1. Mg$_{2}$Ca$_{2}$Sr$_{2}$SbAsP$_{2}$ [#8]: r²SCAN+D3(BJ) conduction-band effective mass 0.35 m_e
2. Ge$_{2}$As$_{2}$S$_{2}$Te$_{3}$ [#160]: rVV10 (remark: doubtful) conduction-band effective mass 0.19 m_e
3. InNaRb$_{2}$F$_{6}$ [#87]: BLYP+D3(BJ) (remark: doubtful) conduction-band effective mass 0.61 m_e
4. Hg$_{3}$Pb$_{2}$Te$_{5}$ [#119]: PBEsol (remark: doubtful: the gap is so narrow that the bands may be inverted) conduction-band effective mass 0.46 m_e
5. HgCdZnAsI$_{3}$ [#6]: PBEsol+D3(BJ) conduction-band effective mass 0.14 m_e
6. GaAgCsFrF$_{6}$ [#216]: EV93 conduction-band effective mass 0.47 m_e
7. Al$_{2}$Li$_{2}$SeS$_{3}$ [#5]: HISS conduction-band effective mass 0.40 m_e
8. NaTl2AlF6 [Fm-3m]: WC conduction-band effective mass 0.46 m_e
9. InNaBr$_{4}$ [#82]: LDA conduction-band effective mass 0.50 m_e
10. CdK$_{2}$Br$_{2}$Cl$_{2}$ [#12]: PBEsol conduction-band effective mass 0.36 m_e
11. CdZnC$_{2}$N$_{4}$ [#166], (1+1) SL: PBEsol conduction-band effective mass 0.69 m_e
12. BaLi$_{2}$SbP [#107]: LAK conduction-band effective mass 0.41 m_e
13. NaLiTa2S4 [P-3m1]: PBEsol conduction-band effective mass 0.50 m_e
14. Nb$_{2}$ScLuO$_{8}$ [#119]: LDA conduction-band effective mass 0.99 m_e
15. HgMg$_{3}$S$_{4}$ [#65]: TPSS conduction-band effective mass 0.27 m_e
16. NaLiCu2Br4 [I222]: LDA conduction-band effective mass 0.51 m_e
17. InLaS$_{2}$ [#166]: HSE06 conduction-band effective mass 1.15 m_e
18. IrBaCsH$_{6}$ [#216]: r²SCAN+SOC (remark: doubtful) conduction-band effective mass 1.15 m_e
19. CdZnBe$_{2}$Se$_{4}$ [#6]: TASK conduction-band effective mass 0.25 m_e
20. Cs$_{2}$TeBr$_{4}$I$_{2}$ [#12]: v2-sregTM (remark: doubtful) conduction-band effective mass 0.39 m_e
21. TiFe$_{3}$Si$_{2}$ [#164]: r2SCAN (remark: doubtful) conduction-band effective mass 2.10 m_e
22. ordered RbTa0.5Nb0.5O3 [R3m]: r2SCAN conduction-band effective mass 0.80 m_e
23. Al$_{2}$GaScN$_{4}$ [#25]: r2SCAN conduction-band effective mass 0.54 m_e
24. BaSbBiO$_{6}$ [#149]: r²SCAN+D3(BJ)-ATM conduction-band effective mass 0.51 m_e
25. K5AuAs2 [R-3m]: PBEsol conduction-band effective mass 0.22 m_e
26. SnPb$_{2}$SeTe$_{2}$ [#44]: HSE06 conduction-band effective mass 0.14 m_e
27. ScIn3BN5 [R3m]: PBEsol conduction-band effective mass 0.11 m_e
28. Zn$_{3}$MgSe$_{4}$ [#38]: LDA conduction-band effective mass 0.12 m_e
29. RbMgAs3O6 [R3]: PBEsol conduction-band effective mass 0.95 m_e
30. Mg2SnGeN4 [Pmn21]: PBEsol conduction-band effective mass 0.17 m_e
31. BeMg2ZnS4 [P-42m]: PBEsol conduction-band effective mass 0.25 m_e
32. Ti$_{2}$N$_{2}$O [#139]: LDA (remark: doubtful) conduction-band effective mass 0.22 m_e